Simulation summary

Calculations on Y2MgPt2 (P4/mbm) with DFT (r2SCAN) yield an interband ε_2 at 3 eV of 13 and an interband ε_2 at 5 eV of 5.4.
With DFT (r2SCAN), we obtain for Hf2(PO4)2(SeO4) (Cc) a Se-site V_zz of 2.69 ×10²¹ V/m² and an asymmetry parameter of the electric field gradient at Se of 0.78.
Calculations on C5H4BrNO (Pna21) with r²SCAN+rVV10 yield a band gap pressure coefficient of -92.6 meV/GPa, a computed ∂E_g/∂(ln V) of 1.12 eV, a computed V(∂E_g^dir/∂V) of 0.67 eV and an inverse volume compressibility of 12.1 GPa.
With DFT (r2SCAN), we obtain for tetragonal Ga3Ag4MgLa2 (P-4m2, no. 115) an interband ε_2 at 0.5 eV of 97, an interband ε_2 at 0.75 eV of 45, an interband ε_2 at 1 eV of 27, an interband ε_2 at 1.25 eV of 21, an interband ε_2 at 1.5 eV of 14 and an interband ε_2 at 2 eV of 14.